* amorphous SiO2 with 4.1 OH/nm², reaction O-[C3H9Si]* + Hf(MeCp)2Me(OMe) → O-Hf(MeCp)2(OMe)* + [C3H9Si]Me (Hf(MeCp)2Me(OMe) = methoxo(methyl)bis(methylcyclopentadienyl)hafnium) at a full inhibitor layer of (dimethylamino)trimethylsilane (bound by SiMe3(NMe2) + H* → SiC3H9* + C2H7N; 2.8 per nm²), less one molecule per cell,, 1.45 nm² supercell: ωB97M-V//r2SCAN+rVV10 (remark: not checked against measurements; one patch of a glass that a learned potential made; the separated products may be too high; the slab has a lower form) overall reaction energy, separated reactants to separated products -0.45 eV
* the reaction SiH2OH* → SiHOH* + H* on Ru(10-11): optB88-vdW//rev-vdW-DF2 (remark: not checked against measurements) ΔE_r (each adsorbed species calculated separately) -0.32 eV
* dissociation of adsorbed SiH2Cl2 into adsorbed SiHCl2 and H on Mo(321): optB88-vdW//rev-vdW-DF2 (remark: not checked against measurements) ΔE_r (each adsorbed species calculated separately) -2.59 eV
* elementary step TiCl* → Ti* + Cl* on C49-TiSi2(021) with Si termination (cell axes a < c < b): r2SCAN+rVV10//rev-vdW-DF2 (remark: this method puts whole depositions too far uphill) ΔE_r (each adsorbed species calculated separately) 0.66 eV